## B5AlP5As (space group P3m1), uniaxial [11-20] strain of -3%
hybrid DFT (HSE06) results
computed band gap: 0.00 eV

## zinc tin diarsenide (ZnSnAs2) (space group Ama2)
hybrid DFT (HSE06) results
remark: doubtful: it includes the strain energy of another functional's geometry
energy relative to the I-42d ordering: 22.41 meV atom⁻¹